DFT results

## Ca₃PtO₆ [R3̄]
r2SCAN results
electrons per atom (filled shells, Pt 5d): 7.0
band centre from the Fermi level (filled shells, Pt 5d): -5.23 eV
electrons per atom (filled shells, O 2p): 5.1
band centre from the Fermi level (filled shells, O 2p): -2.36 eV

## Cs₂BeTiTe₄ [Fddd]
r²SCAN+rVV10 results
electrons per atom (filled shells, Cs 5p): 6.0
band centre from the valence band top (filled shells, Cs 5p): -8.51 eV
electrons per atom (filled shells, Ti 3d): 2.8
band centre from the valence band top (filled shells, Ti 3d): -1.71 eV
electrons per atom (filled shells, Te 5s): 1.7
band centre from the valence band top (filled shells, Te 5s): -10.44 eV

## Hf₂Fe₃Ir [R3̄m]
r2SCAN results
electrons per atom (filled shells, Hf 5d): 3.1
band centre from the Fermi level (filled shells, Hf 5d): -2.69 eV
electrons per atom (filled shells, Fe 3d): 6.7
band centre from the Fermi level (filled shells, Fe 3d): -2.87 eV
electrons per atom (filled shells, Ir 5d): 7.9
band centre from the Fermi level (filled shells, Ir 5d): -3.81 eV

## K₂Cu₃FeF₁₂ [P1]
r²SCAN+U results
electrons per atom (filled shells, K 3p): 6.0
band centre from the valence band top (filled shells, K 3p): -11.20 eV
electrons per atom (filled shells, Cu 3d): 8.9
band centre from the valence band top (filled shells, Cu 3d): -3.64 eV
electrons per atom (filled shells, Fe 3d): 5.5
band centre from the valence band top (filled shells, Fe 3d): -5.73 eV

## Mn₂FeRh₃ [P4/mmm]
r2SCAN results
electrons per atom (filled shells, Mn 3d): 5.5
band centre from the Fermi level (filled shells, Mn 3d): -2.52 eV
electrons per atom (filled shells, Fe 3d): 6.4
band centre from the Fermi level (filled shells, Fe 3d): -3.82 eV
electrons per atom (filled shells, Rh 4d): 8.4
band centre from the Fermi level (filled shells, Rh 4d): -2.58 eV

## KCuZrCl₆ [P3̄1c]
r²SCAN+rVV10 results
electrons per atom (filled shells, K 3p): 6.0
band centre from the valence band top (filled shells, K 3p): -13.75 eV
electrons per atom (filled shells, Cu 3d): 9.9
band centre from the valence band top (filled shells, Cu 3d): -0.48 eV
electrons per atom (filled shells, Zr 4d): 2.4
electrons per atom (filled shells, Cl 3p): 5.5

## La4IrGe3 [Pmm2]
r2SCAN results
electrons per atom (filled shells, Ge 4s): 1.3
band centre from the Fermi level (filled shells, Ge 4s): -8.42 eV
electrons per atom (filled shells, Ge 4p): 2.8
band centre from the Fermi level (filled shells, Ge 4p): -2.41 eV

## NaYP2Se6 [P-1]
r²SCAN+rVV10 results
electrons per atom (filled shells, Y 4d): 1.7
electrons per atom (filled shells, P 3p): 3.0
electrons per atom (filled shells, Se 4p): 4.5
band centre from the valence band top (filled shells, Se 4p): -2.24 eV

## KFe(SO₅)(SO₄) [P2₁/m]
r²SCAN+U results
electrons per atom (filled shells, K 3p): 6.0
band centre from the valence band top (filled shells, K 3p): -11.99 eV
electrons per atom (filled shells, Fe 3d): 5.7
band centre from the valence band top (filled shells, Fe 3d): -6.36 eV
electrons per atom (filled shells, S 3p): 1.2
band centre from the valence band top (filled shells, S 3p): -7.35 eV

## KLiBiCl₅ [C2/c]
r²SCAN+rVV10 results
electrons per atom (filled shells, K 3p): 6.0
band centre from the valence band top (filled shells, K 3p): -11.59 eV
electrons per atom (filled shells, Bi 6s): 2.0
band centre from the valence band top (filled shells, Bi 6s): -8.82 eV
electrons per atom (filled shells, Bi 6p): 1.8
electrons per atom (filled shells, Cl 3p): 5.6

## Sr₂Zn₂Sb₂O [P6₃/mmc]
r2SCAN results
electrons per atom (filled shells, O 2p): 5.4
band centre from the valence band top (filled shells, O 2p): -3.62 eV

## MnPd₆Cu [Fm3̄m]
r2SCAN results
electrons per atom (filled shells, Mn 3d): 5.4
band centre from the Fermi level (filled shells, Mn 3d): -3.10 eV
electrons per atom (filled shells, Pd 4d): 9.4
band centre from the Fermi level (filled shells, Pd 4d): -2.67 eV
electrons per atom (filled shells, Cu 3d): 9.7
band centre from the Fermi level (filled shells, Cu 3d): -2.17 eV

## Ba3Rh2Ga4 [C2/m]
r2SCAN results
electrons per atom (filled shells, Ga 4p): 2.4
band centre from the Fermi level (filled shells, Ga 4p): -1.90 eV

## BaSrRh₂Sn₂ [P4mm]
r2SCAN results
electrons per atom (filled shells, Ba 5p): 6.0
band centre from the Fermi level (filled shells, Ba 5p): -14.03 eV
electrons per atom (filled shells, Rh 4d): 8.6
band centre from the Fermi level (filled shells, Rh 4d): -2.46 eV
electrons per atom (filled shells, Sn 5s): 1.5
band centre from the Fermi level (filled shells, Sn 5s): -7.74 eV

## Y₆AlSb₂ [P6̄2m]
r²SCAN+rVV10 results
electrons per atom (filled shells, Y 4d): 2.1
band centre from the Fermi level (filled shells, Y 4d): -1.86 eV
electrons per atom (filled shells, Al 3p): 2.5
band centre from the Fermi level (filled shells, Al 3p): -1.65 eV
electrons per atom (filled shells, Sb 5s): 1.5
band centre from the Fermi level (filled shells, Sb 5s): -10.05 eV

## YIrB₄ [Cmmm]
r2SCAN results
electrons per atom (filled shells, Y 4d): 2.0
band centre from the Fermi level (filled shells, Y 4d): -4.66 eV
electrons per atom (filled shells, Ir 5d): 7.6
band centre from the Fermi level (filled shells, Ir 5d): -4.33 eV
electrons per atom (filled shells, B 2p): 2.5
band centre from the Fermi level (filled shells, B 2p): -5.25 eV